non-crystalline InGaZnO₄ formed by cooling at 270 kelvin per picosecond, Zn atom (bonded to 4 O; 3.81 Å from the defect) at interstitial H (charge +1; as a hydroxyl; nearest metals Ga at 2.5 Å, In at 2.7 Å, Zn at 3.0 Å, In at 3.2 Å and Ga at 3.6 Å) | r2SCAN (remark: not checked against measurements; a learned potential made the glass; without the cell's charged background, about 0.2 eV higher per unit of positive charge; with the core hole its sign may differ) | Zn 1s binding energy shift in the initial-state approximation, relative to the Zn mean in the pristine film: -0.15 eV | change in the atom's initial-state Zn 1s binding energy on introducing the defect: 0.02 eV